DFT results

- monoclinic ZrO2 (P21/c), S on O's site, on the O site with 3 Zr neighbours at a mean 2.09 Å, net spin 0 μB at charge 0 and 1 μB at charge -1: DD-r²SCAN (remark: the host also self-traps holes; such values missed their lab check) emission width at 0 K (hole capture at charge -1) 0.53 eV